Zr2Pd9Al (P4/mmm), Hf on the Zr site (Hf_Zr), 1-in-4 replacement | mBEEF | electronic density of states near the Fermi level (within about 0.4 eV): 0.373 states/eV per atom
GaAlP2 (P2_1/m), neutral Ga-on-Al antisite (Ga_Al), 32-atom cell, chemical potentials of the pure elements | GGA-PBEsol | defect formation enthalpy ΔHf: 0.07 eV
Na2MgSnSe4 (I-4), (100) surface, 10.3 Å film | HSE | IP: 6.49 eV
D03-ordered Fe3Al, Ir on the Fe site (Ir_Fe) (next to 8 Fe), 1-in-24 replacement | MS1 (remark: doubtful: it includes the strain energy of another functional's geometry) | ΔE_sub: -0.23 eV
MgRuO4 (I4_1/a) | r²SCAN | ΔEf: -1.53 eV per atom
Ca2RhPt3 (R-3m), Au on the Pt site (Au_Pt), 1-in-12 replacement | r2SCAN+D3(BJ) | electronic density of states near the Fermi level (within about 0.4 eV): 0.506 states/eV per atom
AuHS (Aem2), two-dimensional structure, thickness of 2 layers | r²SCAN | electron affinity (EA): 2.62 eV
NaBeP (11-20) surface (P6_3/mmc), 5.5 Å slab | r²SCAN | electron affinity (EA): 2.99 eV
BiSb3Te3 (C2/m), S on the Te site (S_Te) (next to 3 Sb), 1-in-18 replacement | HSE06+D3(BJ) | ΔE_sub: -0.04 eV
Fe3Co2Ni3 (P4mm), Mn on the Fe site (Mn_Fe) (site 1 of 3), 16.7% Mn doping | r²SCAN | electronic density of states near the Fermi level (within about 0.4 eV): 0.820 states/eV per atom | spin polarisation near the Fermi level: -64.23 % | total magnetic moment per cell: 28.15 Bohr magnetons | maximum local spin moment: 3.216 Bohr magnetons
Zr3NbBi (C2/m) | r²SCAN | electronic density of states near the Fermi level (within about 0.2 eV): 0.791 states/eV per atom
WMoAl2N4 (11-20) surface (P3m1), 6.0 Å slab | HISS | calculated minimum direct band gap: 1.169 eV
SrVCoP2 (I-4m2) | GGA-PBEsol | compression modulus: 85 GPa
HfZrTaS6 (P312) | TM (remark: doubtful: it includes the strain energy of another functional's geometry) | ΔEf: -1.45 eV per atom
TiTa2NbC4 (110) surface (P4mm), 4.4 Å slab | HSE | electronic density of states near the Fermi level (within about 0.2 eV): 0.244 states/eV per atom
CaZr2TeO8 (Cmmm), S on the O site (S_O) (next to 1 Ca, 1 Te and 1 Zr), 1-in-16 replacement | HSE | ΔE_sub: 3.80 eV
LaPdBi2 (C2/m), Mg substituting for Bi (4-fold site), 1 in 16 | r²SCAN | electronic density of states near the Fermi level (within about 0.4 eV): 0.515 states/eV per atom
Cs2Sb (Pnma), (110) surface, 8.8 Å film | PET-MAD-S 1.6+D3(BJ) (machine-learned potential) | γ_surf: 0.33 J/m2
VNi2Al3 (110) surface (P4/mmm), 3.9 Å slab | r²SCAN | γ_surf: 1.92 J/m2
MnAsS4, two-dimensional structure | r²SCAN | electronic density of states near the Fermi level (within about 0.4 eV): 0.190 states/eV per atom | spin polarisation near the Fermi level: 3.99 % | maximum local spin moment: 2.794 Bohr magnetons
Sn3Ge2Si (Cm) | mBEEF | electronic density of states near the Fermi level (within about 0.2 eV): 0.005 states/eV per atom
Sc2Pd2Ga (Immm) | GGA-PBEsol (remark: without LO-TO splitting) | highest Γ-point phonon frequency: 257 cm-1
Pd2PtGe2 (Cmc21) | PET-MAD-S 1.6 (machine-learned potential) | ΔEf: -0.42 eV per atom
ZrRuFeSn (F-43m), neutral Sn-site vacancy (V_Sn), 32-atom cell, chemical potentials of the pure elements | r²SCAN (remark: doubtful: the cells may be in different spin or electronic states, so their differences needn't come from the stated change) | defect formation enthalpy ΔHf: 5.36 eV